Simulation summary

formula	symmetry	method	room-temperature resistivity [uOhm cm]
half-Heusler MgCuSn	-	DFT-r2SCAN	6
Heusler ScNi2Sn	Fm-3m	DFT-r2SCAN	42
tetragonal Mg₆Pd₃Sn	P4/mmm, No. 123	DFT-r2SCAN	10
hexagonal Tb₂ScNi₆Al₉	P6/mmm, No. 191	DFT-r2SCAN	22